Calculated properties

Zr4AlC2Sb in P-6m2 was studied in optB88-vdW, where its D(E) averaged from about 0.4 eV below to about 0.4 eV above EF equals 0.426 states/eV per atom. Within optB88-vdW, ZnIrMg4 in I4/m, #87 is found to have a D(E) averaged from about 0.4 eV below to about 0.4 eV above EF of 0.420 states/eV per atom. A neutral Sn vacancy (next to 6 Au) in AuCuSn2 in P-3m1 (36-atom cell) was studied in GGA-PBEsol, where its D(E) averaged from about 0.4 eV below to about 0.4 eV above EF equals 0.368 states/eV per atom. Within r²SCAN, a neutral S-on-Sn antisite in Sn2HgS3 in I4/mmm (30-atom cell) is found to have a D(E) averaged from about 0.4 eV below to about 0.4 eV above EF of 0.309 states/eV per atom. Within HSE06, AgBa2O3 in Immm, #71 is found to have a D(E) averaged from about 0.4 eV below to about 0.4 eV above EF of 0.093 states/eV per atom. MoW4N5 in P-6m2, #187 was studied in r²SCAN, where its D(E) averaged from about 0.4 eV below to about 0.4 eV above EF equals 0.533 states/eV per atom. Within GGA-PBEsol, a B(i) (q = 0) center in In8NiSc2 in P4/mmm, #123 (33-atom simulation cell) is found to have a D(E) averaged from about 0.4 eV below to about 0.4 eV above EF of 0.409 states/eV per atom. A Ti(Ca) center in Cu4MgCa2Si3 in C222, #21 (1-in-6 replacement) was studied in GGA-PBEsol, where its D(E) averaged from about 0.4 eV below to about 0.4 eV above EF equals 0.447 states/eV per atom. The (11-20) facet of Sc2AsTe in P6_3/mmc, #194 (film thickness 9.8 Å) was studied in r²SCAN, where its D(E) averaged from about 0.4 eV below to about 0.4 eV above EF equals 0.502 states/eV per atom. A V(Ni) (q = 0) center (next to 4 Ge and 8 Ni) in Ni6TiGe in P4/mmm, #123 (32-atom simulation cell) was studied in GGA-PBEsol, where its D(E) averaged from about 0.4 eV below to about 0.4 eV above EF equals 0.566 states/eV per atom. Within r²SCAN, a V(C) (q = 0) center in NbTi5CN5 in P3m1, #156 (48-atom simulation cell) is found to have a D(E) averaged from about 0.4 eV below to about 0.4 eV above EF of 0.384 states/eV per atom. SnSi3 in P3m1, #156 was studied in HISS, where its D(E) averaged from about 0.4 eV below to about 0.4 eV above EF equals 0.032 states/eV per atom.